First-principles data

RPBE predicts that the P-doped (11-21)[1-100] symmetric tilt GB in hcp Ru (areal solute density 1/0.84 nm⁻²) (remark: the same calculation in r2SCAN missed its lab check) has an E_seg at the most favorable segregation site, relative to a substitutional site in bulk Ru (negative if bound) of -1.10 eV.